[r²SCAN] amorphous Ga-Zn-O with Ga:Zn = 2:1, O atom (bonded to 2 Ga and 1 Zn; 2.75 Å from the defect) (the lower in shift of 2 such) at an O vacancy (charge 0; the missing O was bonded to 3 Ga; nearest metals Ga at 1.4 Å, Ga at 1.6 Å, Ga at 2.0 Å, Zn at 3.4 Å and Ga at 3.5 Å) (remark: not checked against measurements; a learned potential made the glass; with the core hole its sign may differ): O 1s BE shift (initial state only) vs. mean O BE of the defect-free film = -0.42 eV, initial-state oxygen 1s core-electron binding energy minus that of the same atom without the defect = -0.13 eV